Simulation summary

| Crystal | Space group | System | Theory | Remark | Result |
|---|---|---|---|---|---|
| HfV$_2$O$_6$ | C2/m | - | hybrid DFT (HSE06) | - | enthalpy of formation -2.9 eV atom⁻¹ |
| Ba$_2$Ni$_2$Ir | R$\bar{3}$m | - | r2SCAN+rVV10 | - | cell volume per atom 28 Å^3/atom |
| Y$_4$GaSe$_3$ | Pm$\bar{3}$m | - | r2SCAN+rVV10 | - | bulk elastic modulus 80 GPa |
| Ba$_8$BiRh$_7$F$_{40}$ | P$\bar{1}$ | - | DFT (r2SCAN) | - | bulk elastic modulus 39 GPa |
| Sr$_2$GaSbO$_6$ | C2/m | - | r2SCAN+rVV10 | - | magnetic moment 0.0 Bohr magnetons per atom |
| Rb$_2$NiO$_2$ | I4/mmm | - | DFT (r2SCAN) | - | modulus of rigidity 13 GPa; Young's modulus E 34 GPa |
| Ba8Nb7WO28 | P1 | - | DFT (r2SCAN) | the magnetic order is undecided | magnetic moment 0.0 Bohr magnetons per atom |
| barium aluminum borate difluoride | P6$_3$/m | - | DFT (r2SCAN) | - | calculated density 4.47 g/cm^3; E$_{hull}$ (compound itself excluded from the hull) -21 meV/atom; E$_{coh}$ per atom 6.21 eV atom⁻¹ |
| Zr$_5$RuSb$_3$(10$\bar{1}$0) slab | P6$_3$/mcm | - | DFT (r2SCAN) | - | E$_{ad}$ of H using r²SCAN -1.176 eV |
| ScGeTe3 | P-31m | start: r²SCAN | G₀W₀@r2SCAN | - | lowest direct E$_g$^QP (G0W0 from r2SCAN) 1.70 eV; smallest vertical gap minus band gap by single-shot GW on r2SCAN orbitals 0.41 eV |
| kyawthuite (BiSbO4) | C2/c | no spin | DFT (r2SCAN) | - | calculated density 8.31 g/cm^3; E$_{coh}$ per atom 4.21 eV atom⁻¹ |
| Bi$_2$MgTe$_4$ | R$\bar{3}$m | - | r2SCAN+rVV10 | - | magnetic moment 0.0 Bohr magnetons per atom |
| ZnScGaO$_4$ | R3m | - | DFT (r2SCAN) | - | calculated density 5.14 g/cm^3; E$_{hull}$ (compound itself excluded from the hull) 36 meV/atom; E$_{coh}$ per atom 5.40 eV atom⁻¹ |
| scheelite strontium tungsten oxide(001) slab | - | - | r2SCAN+rVV10 | - | ionization potential 7.5 eV |
| Li2PbO3 | C2/c | - | DFT (r2SCAN) | - | bulk elastic modulus 92 GPa |
| ordered Mg$_{0.2}$Hg$_{0.8}$Te(001) slab | I$\bar{4}$m2 | - | r2SCAN+rVV10 | - | depth of the conduction band minimum below the vacuum level in semilocal DFT 4.89 eV; ionization potential (semilocal DFT) 4.99 eV |
| SrBiVO5 | P-1 | - | r2SCAN+U | - | surface V_O formation energy 3.70 eV |
| YGaN$_2$(210) slab | Pna2$_1$ | - | DFT (r2SCAN) | - | E$_{surf}$ 1.4 J m⁻² |
| Ta$_2$CoB$_2$ | P4/mbm | - | r2SCAN, harmonic | - | lowest zone-center optical phonon frequency from r2SCAN (imaginary modes shown as negative) 125 cm-1; r2SCAN wavenumber of the highest optical mode at Γ excluding the non-analytical term 758 cm-1; lowest cell-doubling phonon frequency (r2SCAN, negative if imaginary) 90 cm-1; largest imaginary phonon frequency (r2SCAN, given as negative, 0 if none) 0 cm-1; highest lattice vibrational frequency from the r2SCAN meta-GGA 758 cm-1; avg. phonon freq. (DFT, r2SCAN) 339 cm-1 |
| CoNi$_7$Si$_8$ | P$\bar{1}$ | point defect P$_{\mathrm{i}}$ | DFT (r2SCAN) | with the framework broken | single-atom phosphorus binding energy in the host -2.42 eV |
| Cu$_2$CdGeTe$_2$S$_2$ | C2 | - | r2SCAN+rVV10 | - | lowest formation energy of an A$_B$ + B$_A$ antisite defect pair 0.28 eV |
| K2ZrO3 | Pnma | (010) surface | DFT (r2SCAN) | - | E$_{surf}$ 0.5 J m⁻² |
| aluminium antimonide(110) slab | - | - | the study of adsorption in HSE06+D4 (starting from r2SCAN's structures) | - | H adsorption energy (HSE06+D4) 0.48 eV |
| La2Ir2Ga | Cmce | - | DFT (r2SCAN) | - | calculated density 10.97 g/cm^3; E$_{hull}$ (compound itself excluded from the hull) 30 meV/atom; E$_{coh}$ per atom 5.81 eV atom⁻¹; Fermi-level density of states 0.77 per eV per atom |